Simulation summary

I4/mcm Mo2B (001) contact to P4/nmm WO3 (001) by r2SCAN+rVV10 with HSE06 band edges (remark: this method failed a lab check: a barrier's change between two metals on one substrate) → electron barrier -0.84 eV, hole barrier 2.50 eV
HfS2 monolayer supported on Ni (111) by r2SCAN+rVV10 → unrelaxed work of separation 1.305 J/m², spacing 2.018 Å, work function of the contact 5.028 eV, change of vacuum level on adding the sheet 0.085 eV
Pnma Co2Si (100) with a Fd-3m TiW (100) [bcc (100)] overlayer by r2SCAN+rVV10 → work of separation 5.84 J/m², shortest distance across 2.23 Å, contact potential -0.26 eV
β-Ga2O3/β-Al1.5In0.5O3 on β-Al0.75In0.25GaO3(010) by a dielectric-dependent hybrid + SOC → electron barrier from the first layer into the second 0.811 eV, calculated first layer's gap 5.050 eV, calculated second layer's gap 6.098 eV
arsenic replacing silicon at the interface between Ti5Si3(10-11) and Si(001), 1.69×10¹⁴ cm⁻² by r2SCAN (remark: another sort of site lies lower; the contact is strongly strained; an idealized interface; this method failed its lab check) → energy relative to the main interface site (as an interstitial, in the interior of Ti5Si3) -0.22 eV, energy relative to the main interface site (in place of Si, in the interior of Ti5Si3) -0.03 eV
Pnma MoO3 (100) with a P42/mnm TaO2 (100) overlayer by r2SCAN+rVV10 (remark: this method failed a lab check: work of separation) → work of separation 2.29 J/m²
P42/mnm RuO2 (110) contact to F-43m BAs (100) by r2SCAN+rVV10 with HSE06 band edges (remark: this method failed a lab check: a barrier's change between two metals on one substrate) → electron barrier 1.57 eV, hole barrier 0.19 eV
ZnPS3/InSe bilayer by HSE06 with r2SCAN's spin-orbit shift → calculated lower sheet's gap 2.388 eV, calculated upper sheet's gap 3.430 eV
MoSeTe/PtSTe bilayer by r2SCAN+rVV10 with HSE06 band edges → electron barrier from the lower sheet into the upper 0.272 eV
R-3m CaCN2 (01-12)/Fm-3m GeTe (110) interface by r2SCAN+rVV10 with HSE06 band edges → valence offset (film less substrate) -1.89 eV, conduction offset (film less substrate) 2.68 eV
CaSi2/GaN (000-1) Schottky contact by r2SCAN → interface energy 0.80 J/m²
Ir (001)/scheelite-type BaWO4 (101) by r2SCAN+rVV10 → spacing 2.17 Å
Im-3m W(111) on P-3m1 AgScSe2(0001) by r2SCAN+rVV10 with HSE06 band edges (remark: this method failed a lab check: a barrier's change between two metals on one substrate) → electron barrier 0.28 eV, hole barrier 1.07 eV
P213 FeSi (100)/Fm-3m SrTe (100) interface by r2SCAN+rVV10 with HSE06 band edges → valence offset (film less substrate) 0.44 eV, conduction offset (film less substrate) -0.31 eV
CoAl (110)/rock salt-type MgO (001) by r2SCAN+rVV10 → spacing 2.62 Å
4H-SiC/a-Y0.9Sc0.1O1.5 interface by r2SCAN with hybrid band edges (remark: a learned potential made the glass; this method failed a lab check: barrier for electrons) → electron barrier 0.103 eV
P63/mmc Zr (10-10) contact to I41/a SrAu2O4 (100) by r2SCAN+rVV10 with HSE06 band edges (remark: this method failed a lab check: a barrier's change between two metals on one substrate) → electron barrier 0.38 eV, hole barrier 2.74 eV
Bi/GaAs (110) Schottky contact by r2SCAN with HSE06 band edges (remark: this method failed a lab check: a barrier's change between two contacts on one III–V crystal; this method failed a lab check: a barrier's change between two nitrides or other such compounds on Si or Ge) → electron barrier 0.74 eV, hole barrier 0.49 eV [measured: Bi on GaAs: Schottky barrier for electrons = 0.9 eV (300 K, n-type; average where reported values spread), Schottky barrier for holes = 0.61 eV (single crystal, (100) face, p-type, I-V)]
Pnma BaBr2 (001)/P-3m1 Ge2Sb2Te5 (0001) interface by r2SCAN+rVV10 with HSE06 band edges → valence offset (film less substrate) -1.82 eV, conduction offset (film less substrate) 3.04 eV
crystalline MoTi on a-Al2O3, with 2 O/nm² at the interface by r2SCAN with HSE06 band edges (remark: a learned potential made the glass; doubtful) → hole barrier 4.101 eV
crystalline HfYN2 on a-HfO2, with 7 O/nm² at the interface by r2SCAN (remark: a learned potential made the glass; this method failed its lab check) → effective work function 5.776 eV
SrZrO3/BaSnO3 on BaSnO3(001) by a dielectric-dependent hybrid + SOC → hole barrier from the first layer into the second 0.005 eV, calculated first layer's gap 5.916 eV, calculated second layer's gap 3.031 eV
Pnma Ca2SiO4 (010)/R-3 MgPdF6 (01-12) interface by r2SCAN+rVV10 with HSE06 band edges → valence offset (film less substrate) 2.17 eV, conduction offset (film less substrate) 3.87 eV
GaN/a-Hf0.5In0.5O1.5N0.17 interface by r2SCAN (remark: a learned potential made the glass) → insulator density 7.839 g/cm³, insulator's optical permittivity 4.415